Computed values

[r2SCAN] FeNi5Sb (P4/mmm, #123): mean Bader charge (Fe) = 0.54 e, mean Bader charge (Ni) = -0.15 e, mean Bader charge (Sb) = 0.19 e